Simulation summary

KTaO3 with the perovskite structure, (001) film at +3% biaxial strain, space group Amm2, pseudocubic axes a ≤ b, single domain at 0 K and fixed strain by GGA-PBEsol (remark: the same calculation in r2SCAN+rVV10 missed its lab check; the soft mode is very sensitive to the pseudopotentials) -> Tr(ε_static)/3 28.6, static dielectric constant perpendicular to the film 36.7, static dielectric constant ε_0 in the a direction 24.5, static dielectric constant along b 24.6, static dielectric tensor component ε_cc 36.7
perovskite BaTiO3 supercell of 8 formula units with 2 Ti replaced by Al and 1 O removed, lowest arrangement found, stress-free, space group P4mm, pseudocubic axes a ≤ b ≤ c, single domain at 0 K and fixed strain by LDA (remark: the same calculation in r2SCAN+rVV10 missed its lab check; the cell is polar, so this may be a frozen ferroelectric's response) -> Tr(ε_static)/3 73.0, static dielectric constant ε_0 in the a direction 92.5, static dielectric constant along b 92.5, static dielectric tensor component ε_cc 33.8
monoclinic (P21/c) Hf0.5Zr0.5O2 with N on 1.56% of the anion sites and F on 1.56% of the anion sites, fully relaxed, single Hf16Zr16O62NF SQS by r²SCAN -> ε_r^S (static, mean) 18.7, ε_min^S (static, smallest principal value) 15.6, second-largest principal static permittivity at constant strain 19.5, highest principal static relative permittivity at constant strain 21.0
tetragonal P42/nmc ZrO2, epitaxial constraint: polar phase (011), biaxial strain -2%, orientation chosen by lowest energy for this phase by r²SCAN (remark: the same calculation in r2SCAN+rVV10 missed its lab check; functionals disagree widely) -> ε_r^S (static, mean) 80.3, static ε^S_33 in the film frame, with the fourfold axis in the film plane 181.0, ε_min^S (static, smallest principal value) 18.3, second-largest principal static permittivity at constant strain 41.7, highest principal static relative permittivity at constant strain 181.0
polar orthorhombic (Pca21) ZrO2 with Ba on 3.12% of the cation sites and compensating vacancies on 1.56% of the O sites, (001) film at +1% biaxial strain, one quasi-random Zr31BaO63 cell by r²SCAN (remark: not checked against measurements) -> ε_r^S (static, mean) 27.6, out-of-plane static dielectric constant at fixed strain 29.8, average high-frequency dielectric constant ε_∞ 4.99, low-frequency dielectric constant along [100], the long axis, at constant strain 23.2, static dielectric constant along b at fixed strain 29.9, ε_33^S (static, polar axis c) 29.8
tetragonal (P42/nmc) ZrO2 with Ge on 3.12% of the cation sites and uncompensated vacancies on 1.56% of the O sites, stress-free, one quasi-random Zr31GeO63 cell by HSE06 (remark: the same calculation in r2SCAN+rVV10 missed its lab check) -> ε_r^S (static, mean) 48.1, ε_min^S (static, smallest principal value) 19.9, second-largest principal static permittivity at constant strain 60.4, highest principal static relative permittivity at constant strain 64.0
monoclinic (P21/c) Hf0.25Zr0.75O2 with Ce on 3.12% of the cation sites, stress-free, one quasi-random Zr24Hf7CeO64 cell by GGA-PBEsol -> ε_r^S (static, mean) 20.5, ε_min^S (static, smallest principal value) 16.9, second-largest principal static permittivity at constant strain 21.3, highest principal static relative permittivity at constant strain 23.4
tetragonal (P42/nmc) Hf0.5Zr0.5O2 with Ga on 6.25% of the cation sites and compensating vacancies on 1.56% of the O sites, clamped to the polar phase's (111) plane at +3% biaxial strain, in its own lowest orientation, one quasi-random Hf15Zr15Ga2O63 cell by GGA-PBEsol (remark: the same calculation in r2SCAN+rVV10 missed its lab check; the tetragonal cell is distorted, and is tetragonal only on average) -> ε_r^S (static, mean) 44.0, clamped static out-of-plane κ for a fourfold axis about 55° to the film normal 33.4, ε_min^S (static, smallest principal value) 19.8, second-largest principal static permittivity at constant strain 37.4, highest principal static relative permittivity at constant strain 74.6
perovskite-type SrTiO3 in which calcium replaces 1 of the strontium atoms in 8 formula units, P-4m2, relaxed at zero stress, pseudocubic axes a ≤ b ≤ c, monodomain, mechanically clamped response at 0 K by LDA (remark: the same calculation in r2SCAN+rVV10 missed its lab check; functionals disagree on whether it's polar; omits the quantum motion that keeps real SrTiO3 non-polar) -> Tr(ε_static)/3 780, static dielectric constant ε_0 in the a direction 1000, static dielectric constant along b 1000, static dielectric tensor component ε_cc 345
Hf0.5Zr0.5O2:Al (6.25 cat%) in the monoclinic P21/c phase with compensating V_O on 1.56% of sites, fully relaxed, single Hf15Zr15Al2O63 SQS by LDA -> ε_r^S (static, mean) 18.1, ε_min^S (static, smallest principal value) 15.1, second-largest principal static permittivity at constant strain 18.6, highest principal static relative permittivity at constant strain 20.4
tetragonal (P42/nmc) Hf0.5Zr0.5O2 with Lu on 12.5% of the cation sites and Ta on 12.5% of the cation sites, stress-free, one quasi-random Hf12Zr12Lu4Ta4O64 cell by HSE06 (remark: the same calculation in r2SCAN+rVV10 missed its lab check) -> ε_r^S (static, mean) 42.4, ε_min^S (static, smallest principal value) 21.8, second-largest principal static permittivity at constant strain 43.9, highest principal static relative permittivity at constant strain 61.5
tetragonal (P42/nmc) ZrO2 with Gd on 12.5% of the cation sites and compensating vacancies on 3.12% of the O sites, clamped to the polar phase's (001) plane at -2% biaxial strain, in its own lowest orientation, one quasi-random Zr28Gd4O62 cell by r²SCAN+rVV10 (remark: this method missed its lab check) -> ε_r^S (static, mean) 34.3, static dielectric constant ε_33 along the film normal (fixed strain, 4-fold axis along the normal) 25.6, ε_min^S (static, smallest principal value) 25.5, second-largest principal static permittivity at constant strain 35.3, highest principal static relative permittivity at constant strain 42.3
tetragonal polymorph of ZrO2 (P42/nmc) with carbon replacing 6.25% of the host cations, fully relaxed, single Zr30C2O64 SQS by GGA-PBEsol (remark: the same calculation in r2SCAN+rVV10 missed its lab check; the tetragonal cell is distorted, and is tetragonal only on average) -> ε_r^S (static, mean) 30.1, ε_min^S (static, smallest principal value) 24.0, second-largest principal static permittivity at constant strain 31.8, highest principal static relative permittivity at constant strain 34.4
Ruddlesden-Popper Ba3Ti2O7, (001) film at 0% biaxial strain, space group Fmm2, the ideal Ruddlesden-Popper cell's axes a ≤ b, single domain at 0 K and fixed strain by LDA (remark: the same calculation in r2SCAN+rVV10 missed its lab check; functionals disagree on how polar it is; the cell is polar, so this may be a frozen ferroelectric's response) -> Tr(ε_static)/3 179, static dielectric constant perpendicular to the film 27.4, static dielectric constant ε_0 in the a direction 255, static dielectric constant along b 255, static dielectric tensor component ε_cc 27.4
HfO2:Ba (3.12 cat%) in the monoclinic P21/c phase with compensating V_O on 1.56% of sites, epitaxially strained to the (111) plane of the polar phase at +1% biaxial strain, in its own lowest-energy orientation, single Hf31BaO63 SQS by GGA-PBEsol (remark: not checked against measurements) -> ε_r^S (static, mean) 19.4, static κ normal to the film at fixed strain, with the long axis about 55° and the 2-fold axis about 55° off the film normal and the normal in the obtuse angle 21.2, average high-frequency dielectric constant ε_∞ 5.12, ε_min^S (static, smallest principal value) 16.6, second-largest principal static permittivity at constant strain 20.3, highest principal static relative permittivity at constant strain 21.4
polar o-Hf0.5Zr0.5O2 with 3.12% of the cations replaced by Sr and 1.56% of the O sites left vacant as compensation, (001) thin film under +1% biaxial strain, one quasirandom Zr16Hf15SrO63 supercell by r²SCAN+rVV10 (remark: not checked against measurements) -> ε_r^S (static, mean) 24.2, out-of-plane static dielectric constant at fixed strain 25.6, average high-frequency dielectric constant ε_∞ 4.84, low-frequency dielectric constant along [100], the long axis, at constant strain 21.0, static dielectric constant along b at fixed strain 26.1, ε_33^S (static, polar axis c) 25.6
monoclinic (P21/c) HfO2 with Be on 6.25% of the cation sites and compensating vacancies on 3.12% of the O sites, stress-free, one quasi-random Hf30Be2O62 cell by HSE06 -> ε_r^S (static, mean) 15.7, ε_min^S (static, smallest principal value) 13.7, second-largest principal static permittivity at constant strain 16.1, highest principal static relative permittivity at constant strain 17.3
polar o-Hf0.5Zr0.5O2 with 18.8% of the cations replaced by Dy and 4.69% of the O sites left vacant as compensation, fully relaxed, single Hf13Zr13Dy6O61 SQS by LDA (remark: the polar phase is strongly distorted; a more distorted form of the stress-free polar phase is lower) -> ε_r^S (static, mean) 32.5, low-frequency dielectric constant along [100], the long axis, at constant strain 22.8, static dielectric constant along b at fixed strain 25.8, ε_33^S (static, polar axis c) 48.8
polar o-ZrO2 with 6.25% of the cations replaced by Nd and 1.56% of the O sites left vacant as compensation, (111) thin film under 0% biaxial strain, one quasirandom Zr30Nd2O63 supercell by GGA-PBEsol (remark: not checked against measurements) -> ε_r^S (static, mean) 27.2, out-of-plane static dielectric constant at fixed strain 27.2, average high-frequency dielectric constant ε_∞ 5.45, low-frequency dielectric constant along [100], the long axis, at constant strain 22.9, static dielectric constant along b at fixed strain 29.1, ε_33^S (static, polar axis c) 29.7
polar o-ZrO2 with 3.12% of the cations replaced by Co and 1.56% of the O sites left vacant as compensation, fully relaxed, single Zr31CoO63 SQS by GGA-PBEsol -> ε_r^S (static, mean) 26.3, low-frequency dielectric constant along [100], the long axis, at constant strain 22.5, static dielectric constant along b at fixed strain 28.3, ε_33^S (static, polar axis c) 28.2
TiO2 in the rutile structure, (110) film strained 50% of the way to the lattice of IrO2, space group Cmm2, the ideal rutile cell's axes a ≤ b, single domain at 0 K and fixed strain by GGA-PBEsol (remark: the same calculation in r2SCAN+rVV10 missed its lab check; the cell is polar, so this may be a frozen ferroelectric's response; undoped rutile TiO2 comes out much too soft) -> Tr(ε_static)/3 120, static dielectric constant perpendicular to the film 144, static dielectric constant ε_0 in the a direction 130, static dielectric constant along b 130, static dielectric tensor component ε_cc 99.3
ZrO2:(Al,Ta) in the polar Pca2₁ phase, on 6.25% and 6.25% of cation sites respectively, fully relaxed, single Zr28Al2Ta2O64 SQS by GGA-PBEsol -> ε_r^S (static, mean) 27.0, low-frequency dielectric constant along [100], the long axis, at constant strain 21.9, static dielectric constant along b at fixed strain 29.5, ε_33^S (static, polar axis c) 29.7
polar orthorhombic (Pca21) ZrO2 with Ce on 12.5% of the cation sites, with the dopants filling adjacent cation planes in turn, normal to the polar phase's b axis, stress-free, Zr28Ce4O64 cell by r²SCAN+rVV10 -> ε_r^S (static, mean) 29.0, low-frequency dielectric constant along [100], the long axis, at constant strain 23.2, static dielectric constant along b at fixed strain 29.2, ε_33^S (static, polar axis c) 34.5
t-phase Hf0.5Zr0.5O2 (P42/nmc) with 12.5% Bi (cation-site basis) and 3.12% compensating O vacancies (O-site basis), fully relaxed, single Hf14Zr14Bi4O62 SQS by HSE06 (remark: the same calculation in r2SCAN+rVV10 missed its lab check; the tetragonal cell is distorted, and is tetragonal only on average) -> ε_r^S (static, mean) 35.9, ε_min^S (static, smallest principal value) 23.3, second-largest principal static permittivity at constant strain 36.5, highest principal static relative permittivity at constant strain 47.7